DFT results

Mo(110), with half a layer of O in threefold hollows (2×1), surface Mo atom (bonded to O and 10 Mo, and to 2 C of the adsorbate; 1.1 Å below the adsorbate-free surface's top heavy atom; one of 2 alike) beside intact adsorbed 3-hexyne, coverage 0.89 per nm²
functional: r2SCAN on r2SCAN+rVV10 geometries
remark: a bond of the surface opens
atoms-in-molecules (AIM) charge on Mo in the ground state: 0.58 e
final-state partial charge on Mo from Bader analysis, including the charge of the core hole: 0.11 e
range of initial-state Mo 3d5/2 core-level shifts among like atoms (max − min): 0.09 eV